Computed values

SnGeSeO₃, 2D form; PW91; IP 6.73 eV
magnesium monosulfide(101̄0) (P6₃mc, No. 186), 7.0 Å film; HSE06@PBE; electron affinity χ 3.59 eV
SnHfS₄ (Imma, No. 74); vdW-DF; CBM effective mass 0.27 mₑ
CoAuSi2 (Pmn21), (100) surface, 3.5 Å film; DFT (PBE); surface formation energy 1.13 J/m2
Al₂Ga₅As₇ (Cm, No. 8), Ge_Ga center (site 2 of 5), 1 in 15; PBE+D3(BJ) (remark: doubtful: it includes the strain energy of another functional's geometry); substitution energy E_sub 1.17 eV
Fe7WNi2 (Amm2); EAM (force field) (remark: doubtful: it relaxed to a cell whose proportions differ from the given one's by over 8%); vt (polycrystal) 2.720 km/s; elastic-constant Debye temperature TD 395.2 K
PdNi₃Co₄Fe₈ (Pmm2, No. 25); PET-OMat-S (machine-learned potential); heat of formation 0.00 eV per atom
Sc₂GaInO₆ (R3, No. 146); MACE-MPA-0 (machine-learned potential); V/N 11.8 Å3/atom
SnSiO₄ (C222₁, No. 20), Bi_Sn center, 1 in 4; PET-OMat-S (machine-learned potential); substitution energy E_sub 2.25 eV
Ti₄ZrN₅ (I4/m, No. 87), neutral V_N center (next to 5 Ti and 1 Zr), 30-atom cell; r2SCAN meta-GGA; electronic DOS in a window of about ±0.4 eV centered on the Fermi energy 0.438 states/eV per atom
Al₅P₄As(112̄0) (R3m, No. 160), 3.9 Å film; DFT (PBE); IP 5.95 eV
HfZr2S6 (P-3m1), Ti substituting for Hf, 1 in 4; DFT-LDA (remark: doubtful: it includes the strain energy of another functional's geometry); substitution energy E_sub 0.97 eV
In₃Se₂S (Cm, No. 8); PBE+D3(BJ); V/N 28.0 Å3/atom
NbVO₄ (Pmma, No. 51); DFT (PBEsol); V/N 17.6 Å3/atom
IrNiCuAl3 (P4mm); DFT (PBE); lattice parameter a 2.978 Å; lattice parameter c 8.835 Å; ρ 8.382 g/cm³; average nearest-neighbor distance 2.553 Å; shortest interatomic distance d_min 2.514 Å
CuLuSrS₃ (Cmcm, No. 63), neutral V_Cu center, 36-atom cell, from the pure elements; WC (remark: doubtful: it includes the strain energy of another functional's geometry); formation energy E_f 1.11 eV